compound & space group & functional & work function φ [eV] \\
\hline
TiRh₂Cu (1 1 2) surface & P4₂/mmc & r2SCAN & 4.83 \\